Simulation summary

Compound; Space group; System; Theory; Remark; Result; observed
scheelite-type lutetium orthovanadate; I4_1/a, tetragonal; Pt_V, 1 in every 4 substituted; r2SCAN; -; "unit-cell edge length c 10.83 Å; mean dopant–neighbour distance over the 4 closest atoms 1.929 Å; volumetric strain based on volume per atom 0.498 %"; -
BaZn2Sb2; P-3m1, trigonal; -; r2SCAN; -; "unit cell dimension a 4.575 Å; unit-cell edge length c 8.019 Å; crystallographic density Dx 5.843 g/cm3; average nearest-neighbour interatomic distance 2.878 Å; smallest interatomic separation 2.727 Å"; -
barium aluminum tantalate; Fm-3m, cubic; W_Ta, 1 in every 4 substituted; TASK; -; "net spin magnetisation per cell 0.997 μB; largest on-site spin moment 0.853 μB"; -
Nb4Ru5Zn; P4/mmm, tetragonal; -; MACE-MPA-0 (machine-learned potential); without LO-TO splitting; top zone-centre optical mode 233 cm⁻¹; -
indium arsenide; -; Mn_In, 6.25% Mn doping; r2SCAN; doubtful; net spin magnetisation per cell 4 μB; -
SrRh2SiGe; I4mm, tetragonal; As_Ge, 1 in every 5 substituted; PBEsol; -; substitution energy E_sub -0.11 eV; -
Pd; Fm-3m; (311) surface, 3.5 Å film; CHGNet 0.3.0 (machine-learned potential); -; surface energy 1.38 J/m2; Pd (fcc, Fm-3m): mean surface energy 2.1 J/m²
Ba3SrSi6; Amm2; -; HSE06; doubtful: it includes the strain energy of another functional's geometry; mixing energy relative to Sr2Si3 and Ba2Si3 in the Cmcm structure -1.252 meV atom⁻¹; -
CsNa5Bi2; P3m1; (11-20) surface, 5.4 Å film; N12-SX; -; IP 2.42 eV; -
HfRuRhIn; F-43m, cubic; Ru_Hf^×, supercell size: 32 atoms, reference: pure elements; optB88-vdW; doubtful: it includes the strain energy of another functional's geometry; defect formation energy 3.81 eV; -
Rb2LiCrBr6; P-3m1, trigonal; (10-10) surface plane, 18.9 Å thick film; LDA; -; E_vac − E_CBM 3.90 eV; -
Hf4Ti2CN5; P3m1, trigonal; V_C^×, supercell size: 48 atoms, reference: pure elements; HSE06; doubtful: it includes the strain energy of another functional's geometry; defect formation energy 2.21 eV; -
hafnon (hafnium silicate); -; Al_Si, 25% Al doping; HSE06; -; "calculated largest gap near EF 6.562 eV; calculated electronic gap between occupied and empty levels 0.000 eV; net spin magnetisation per cell 1 μB; largest on-site spin moment 0.150 μB"; undoped HfSiO4 (amorphous): band gap 6.0 eV
SrCa5Ga4P8; C2, monoclinic; -; MACE-MPA-0+D3(BJ) (machine-learned potential); -; K0 60 GPa; -
Y3Au2Ag; P4/mmm, tetragonal; V_Y^× (14-fold site), 24-atom simulation cell; r2SCAN; -; "average outward displacement of the defect's nearest neighbors 0.013 Å; displacement d_max of the most displaced host atom 0.519 Å"; -
BaCu4As2; R-3m, rhombohedral; -; PBEsol; -; near-Fermi-level density of states (DOS, window half-width ≈ 0.2 eV) 0.291 states/eV per atom; -